[r2SCAN+rVV10] monoclinic Ca₂PbHgCl₈ (P2/m, No. 10): me* (10° from [101̄]) = 1.1 m₀, electron mass parallel to the b-axis = 2.5 m₀, me* (12° from [101]) = 3.7 m₀
[r2SCAN+rVV10] HAsTeO5 (P21/c): electron effective mass along the a axis = 0.68 m₀, electron mass parallel to the b-axis = 1.0 m₀, effective electron mass along c* = 1.2 m₀
[r²SCAN] A-type Sm₂O₃: in-plane (ab) electron effective mass = 0.74 m₀, electron effective mass along the c axis = 0.99 m₀
[r2SCAN+rVV10] orthorhombic KSnAsS₅ (Pbam, No. 55): electron effective mass along the c axis = 1.2 m₀, electron effective mass along the a axis = 2.2 m₀, electron mass parallel to the b-axis = 5.3 m₀